Simulation summary

When BeGa2O4 in R-3, no. 148 (temperature: 300) is calculated with DFT-r2SCAN, the lattice contribution to the thermal conductivity at room temperature, maximized over direction (Boltzmann equation, r2SCAN functional) is 19.45 W m-1 K-1, the directionally averaged lattice thermal conductivity κ_l at room temperature for a monoisotopic composition (Peierls–Boltzmann equation, r2SCAN) is 14.38 W m-1 K-1, the proportion of heat-carrying phonon scattering due to four-phonon interactions in an r2SCAN BTE calculation at room temperature is 4.5 %, the κ-weighted median phonon MFP (r2SCAN, BTE, 300 K) is 109.4 nm, the κ_L along a at room temperature (BTE, r2SCAN) is 11.63 W m-1 K-1 and the lattice thermal cond. κ_latt ∥ b (T = 300 K, r2SCAN, Boltzmann eq.) is 11.63 W m-1 K-1.

We ran DFT-r2SCAN on NaY2S3 in P6_3/mmc, no. 194 and found that its largest atomic magnetic moment is 0.08 Bohr magnetons, its volume magnetization μ_0M is 0.04 T and its magnitude of the spin polarization at the Fermi level is 29 %.

When Rb2Mo3O9(TeO3) in R3, no. 146 is calculated with DFT-r2SCAN, the G-modulus is 14 GPa and the Young's modulus is 36 GPa.

We ran DFT-HSE06 on Ba2ZnAs2 in Ibam, no. 72 and found that its theoretical direct band gap is 1.36 eV.

We ran Boltzmann equation in PET-MAD, on a structure that the potential relaxed and DFT didn't on Ca3Sc2Ge3O12 (calcium scandium germanate) in Ia-3d, no. 230 (temperature: 300) and found that its orientationally averaged κ_ph at room temperature from the BTE with MLIP force constants is 5.45 W m-1 K-1, its lattice thermal conductivity along the most conductive direction at room temperature from the Boltzmann transport equation with a machine-learned potential is 5.45 W m-1 K-1, its MLIP-BTE phonon thermal conductivity at room temperature, minimised over all directions is 5.45 W m-1 K-1, its ratio of maximum to minimum directional lattice thermal conductivity at room temperature from the Boltzmann transport equation with a machine learning interatomic potential is 1.00, its orientation-averaged phonon thermal conductivity at room temperature excluding phonon-isotope scattering (BTE with MLIP force constants) is 5.49 W m-1 K-1 and its average phonon linewidth-to-frequency ratio at room temperature from the Boltzmann transport equation with a machine-learned interatomic potential is 1.44 %.

We ran r²SCAN+rVV10 on Te8S in C2, no. 5 (temperature: 300) and found that its lattice contribution to the thermal conductivity at room temperature, maximized over direction (Boltzmann equation, r2SCAN functional) is 1.65 W m-1 K-1, its directionally averaged lattice thermal conductivity κ_l at room temperature for a monoisotopic composition (Peierls–Boltzmann equation, r2SCAN) is 1.11 W m-1 K-1, its proportion of heat-carrying phonon scattering due to four-phonon interactions in an r2SCAN BTE calculation at room temperature is 6.9 %, its κ-weighted median phonon MFP (r2SCAN, BTE, 300 K) is 24.3 nm, its κ_L along a at room temperature (BTE, r2SCAN) is 1.35 W m-1 K-1 and its lattice thermal cond. κ_latt ∥ b (T = 300 K, r2SCAN, Boltzmann eq.) is 0.80 W m-1 K-1.

When VO (vanadium monoxide) in Cmcm, no. 63 (temperature: 300) is calculated with r²SCAN+U, the relative weight of four-phonon processes in the scattering of heat-conducting phonons at room temperature (r2SCAN+U Boltzmann transport) is 4.0 % and the phonon mean free path at 50% cumulative lattice thermal conductivity at room temperature (BTE, r2SCAN+U) is 50.9 nm.

When Zr2C (dizirconium carbide) in R-3m, no. 166 (spin-orbit: if heavy) is calculated with phonons alone in r²SCAN, at 300 K, the intrinsic (phonon-limited) resistivity ρ_e-ph at room temperature (r²SCAN plus SOC correction, if any) is 25.36 μΩ·cm and the electron λ_mfp (300 K, r2SCAN, any SOC correction applied) is 6.4 nm.

When the (911) facet of Sr6CaBi2F10 in Cmmm, no. 65 is calculated with DFT-r2SCAN, the workfunction is 2.55 eV.

We ran DFT-r2SCAN on Li2In2AlGe2As in Cc, no. 9 and found that its formation energy per atom is -0.35 eV per atom.

We ran DFT-r2SCAN on Ta3MoTc3 in Cmmm, no. 65 and found that its electrical resistivity at 300 K is 5.3 μΩ·cm.

When TlSc2PS2 in P-3m1, no. 164 is calculated with DFT-r2SCAN, the density ρ is 4.95 g/cm^3, the energy relative to competing phases is 7 meV atom⁻¹ and the energy of cohesion is 4.86 eV per atom.

When Ag3TaSe4 in P-43m is calculated with DFT-HSE06, the mean atomic volume is 31.3 A^3/atom.

When InSn3 in P-4m2 (spin-orbit: if heavy) is calculated with Eliashberg theory (on r²SCAN's linear response, with PBEsol's spin-orbit correction), the superconducting critical temperature T_c from the isotropic Eliashberg equations is 0.5 K, the anisotropic Eliashberg T_c (r2SCAN, with any spin-orbit correction) is 0.5 K, the λ is 0.53, the α²F-weighted log-average phonon energy from r2SCAN, including any correction for SOC is 5.9 meV, the linear specific heat coefficient γ_el (r2SCAN, incl. any SOC correction) is 5.21 mJ/(mol K²) and the defect-free London length λ_L calculated with r2SCAN, including the spin-orbit correction if any is 66 nm.

When SmTaO4 in P2/c is calculated with DFT-r2SCAN, the κ_L along a at 600 K (BTE, r2SCAN) is 4.20 W m-1 K-1, the lattice thermal cond. κ_latt ∥ b (T = 600 K, r2SCAN, Boltzmann eq.) is 3.05 W m-1 K-1, the c-axis lattice thermal conductivity at 600 K from the Boltzmann transport equation with r2SCAN is 4.19 W m-1 K-1, the κ-weighted median phonon MFP (r2SCAN, BTE, 600 K) is 14.6 nm, the directionally averaged lattice thermal conductivity κ_l at 600 K for a monoisotopic composition (Peierls–Boltzmann equation, r2SCAN) is 3.85 W m-1 K-1 and the proportion of heat-carrying phonon scattering due to four-phonon interactions in an r2SCAN BTE calculation at 600 K is 8.0 %.

We ran DFT-r2SCAN on BaBe3O4 in P6_322, no. 182 and found that its theoretical VBM–CBM gap is 4.80 eV.

When the (010) facet of BeSiP2 in Pca2_1, no. 29 is calculated with DFT-r2SCAN, the surface energy is 1.10 J m⁻².

When ZrTaB4 in Immm, no. 71 is calculated with DFT-r2SCAN, the magnetization M is 0.00 μB/atom.

We ran DFT-r2SCAN on Li3MgUO4N in Cm, no. 8 and found that its ω_max(Γ) without LO-TO splitting is 678 1/cm, its IR intensity ratio I_max/ΣI is 39 %, its I_IR of the most intense line is 4243 km/mol per formula unit, its total IR intensity per unit volume is 106.08 km/mol per Å³ and its strongest IR peak wavenumber is 553 1/cm.

We ran DFT-r2SCAN on Sr21Nd6O26 in I4/mmm and found that its spectral width of the transparent region above the lowest plasmon frequency is 2.95 eV, its photon-energy span of the hyperbolic band is 0.00 eV, its CIELAB chroma is 29, its L* value is 35, its a* is 13 and its colour coordinate b* is 26.

We ran r²SCAN+rVV10 on Rb4Pd in Cmcm, no. 63 and found that its mean atomic volume is 65.5 A^3/atom.

We ran DFT-HSE06 on BaGa12O19 (barium hexagallate) in P6_3mc, no. 186 and found that its theoretical VBM–CBM gap is 4.09 eV.

We ran r²SCAN+U, with HSE06's ε∞ on NiNbSbO6 in P-42_1m, no. 113 and found that its ω_max(Γ) with LO–TO splitting is 888 1/cm.

When KBa2Bi2O7 in I4/mmm is calculated with DFT-r2SCAN, the mean atomic volume is 16.9 A^3/atom.

We ran DFT-r2SCAN on BaRe2Os2B4 in P-4, no. 81 and found that its theoretical VBM–CBM gap is 0.00 eV.

We ran DFT-r2SCAN on Zr3VBeB7 in P3m1 and found that its mean atomic volume is 9.9 A^3/atom.

We ran DFT-r2SCAN on NaTaO2 in P6_3/mmc, no. 194 and found that its density ρ is 9.05 g/cm^3, its energy relative to competing phases is 17 meV atom⁻¹ and its energy of cohesion is 6.12 eV per atom.

We ran DFT-r2SCAN on Ac2Rh3PdGe4 in P-4m2, no. 115 and found that its theoretical VBM–CBM gap is 0.00 eV.

When CaPbSnSe3 in P3m1, no. 156 is calculated with DFT-HSE06, the theoretical direct band gap is 1.01 eV.

We ran DFT-r2SCAN on LaGaGeO5 in C2/c, no. 15 and found that its magnetization M is 0.00 μB/atom.

When KYTe2 in R-3m, no. 166 is calculated with DFT-r2SCAN, the compression modulus is 30 GPa.

Experiment gives V2WO6 (trirutile, P42/mnm) a density of 6.64 g/cm³ (powder, X-ray density). When V2WO6 in P321, no. 150 is calculated with r²SCAN+U, the density ρ is 6.63 g/cm^3 and the energy relative to competing phases is 40 meV atom⁻¹.